Calculated properties

With HSE06, we obtain for migration of the chromium interstitial in α-quartz O2Si (path: the lowest for long-range travel along one line, charge 0) (remark: a rival form or path lies close; not checked against measurements) a ΔVm (> 0 if the migration barrier rises under compression) of -11.6 Å^3.
With HSE06, we obtain for migration of the platinum interstitial in Ge (path: the lowest for long-range travel, charge 0) (remark: the same calculation in r2SCAN missed its lab check) a ΔVm (> 0 if the migration barrier rises under compression) of -2.6 Å^3, a biaxial strain sensitivity of the activation energy for migration, (001) plane, tension positive, signed minimum over orientations of 11 meV/%, a maximum ∂Em/∂ε_biax over orientations, (001) plane, tensile strain positive of 24 meV/%, a minimum strain derivative of the migration barrier over orientations, uniaxial stress along [110] (tensile strain positive) of -11 meV/% and a (∂Em/∂ε)_max over orientations, uniaxial stress along [110], tension positive of 34 meV/%.
Calculations on hafnium-vacancy-assisted migration of hafnium-site silicon in m-HfO2 (path: the lowest for long-range travel along one line, charge -4) with HSE06 (remark: a rival form or path lies close; not checked against measurements) yield a ΔVm (> 0 if the migration barrier rises under compression) of -11.3 Å^3, a rate of change of the diffusion barrier with equibiaxial tensile strain in the (001) plane of 132 meV/% and a strain coefficient of the migration energy under uniaxial tension along [100] of -27 meV/%.
With RPBE, we obtain for titanium-vacancy-assisted migration of titanium-site palladium in C54 Si2Ti (path: the lowest for long-range travel) (remark: a rival form or path lies close; not checked against measurements) a ΔVm (> 0 if the migration barrier rises under compression) of 9.6 Å^3, a rate of change of the diffusion barrier with equibiaxial tensile strain in the (001) plane of -132 meV/% and a strain coefficient of the migration energy under uniaxial tension along [100] of -73 meV/%.
With HSE06, we obtain for migration of the indium interstitial in A-type La2O3 (path: the lowest for long-range travel within one plane, charge +1) (remark: a rival form or path lies close; not checked against measurements) a ΔVm (> 0 if the migration barrier rises under compression) of 18.6 Å^3, a rate of change of the diffusion barrier with equibiaxial tensile strain in the (001) plane of 147 meV/%, a minimum strain derivative of the migration barrier over orientations, uniaxial stress along [100] (tensile strain positive) of -17 meV/% and a (∂Em/∂ε)_max over orientations, uniaxial stress along [100], tension positive of 109 meV/%.
Calculations on migration of the copper interstitial in diamond (C) (path: the lowest for long-range travel, charge 0) with HSE06 (remark: a rival form or path lies close; the same calculation in r2SCAN missed its lab check) yield a ΔVm (> 0 if the migration barrier rises under compression) of -1.0 Å^3, a biaxial strain sensitivity of the activation energy for migration, (001) plane, tension positive, signed minimum over orientations of 34 meV/%, a maximum ∂Em/∂ε_biax over orientations, (001) plane, tensile strain positive of 61 meV/%, a minimum strain derivative of the migration barrier over orientations, uniaxial stress along [110] (tensile strain positive) of -180 meV/% and a (∂Em/∂ε)_max over orientations, uniaxial stress along [110], tension positive of 214 meV/%.
Calculations on migration of the hafnium interstitial in Si (path: the lowest for long-range travel, charge 0) with r2SCAN (remark: a change of spin could lower the barrier; this method missed its lab check) yield a ΔVm (> 0 if the migration barrier rises under compression) of 10.9 Å^3, a biaxial strain sensitivity of the activation energy for migration, (001) plane, tension positive, signed minimum over orientations of -92 meV/%, a maximum ∂Em/∂ε_biax over orientations, (001) plane, tensile strain positive of -65 meV/%, a minimum strain derivative of the migration barrier over orientations, uniaxial stress along [110] (tensile strain positive) of -117 meV/% and a (∂Em/∂ε)_max over orientations, uniaxial stress along [110], tension positive of 31 meV/%.
With HSE06, we obtain for nitrogen-vacancy-assisted migration of nitrogen-site phosphorus in β-N4Si3 (path: the lowest for long-range travel along one line, charge +1) (remark: a rival form or path lies close; not checked against measurements) a ΔVm (> 0 if the migration barrier rises under compression) of 2.0 Å^3, a rate of change of the diffusion barrier with equibiaxial tensile strain in the (001) plane of -52 meV/%, a minimum strain derivative of the migration barrier over orientations, uniaxial stress along [100] (tensile strain positive) of -152 meV/% and a (∂Em/∂ε)_max over orientations, uniaxial stress along [100], tension positive of 69 meV/%.